DFT results

LAK ΔSCF on r2SCAN geometries predicts that an In atom (with a share of the trapped electrons; neighbours O at 2.05, 2.21, 2.23, 2.26 and 2.39 Å; nearest metal In at 2.83 Å; 3.67 Å from the defect) at interstitial H (charge -1; as a hydroxyl; nearest metals Ga at 2.5 Å, In at 2.7 Å, Zn at 3.0 Å, In at 3.4 Å and In at 3.5 Å) in amorphous InGaZnO4 (cooled at 270 K/ps) (remark: not checked against measurements; a learned potential made the glass; it may ionize in a larger cell; metals trap two of the electrons, and in HSE06 such forms are almost never as stable as charge +1; without the cell's charged background, about 0.2 eV higher per unit of positive charge) has an In 3d chemical shift in binding energy, referenced to the average of all In sites in the defect-free film of -0.67 eV.